At the r2SCAN level, orthorhombic V<sub>6</sub>Mo<sub>5</sub>Pt [Immm, No. 71] shows a formation energy of -0.2 eV/atom.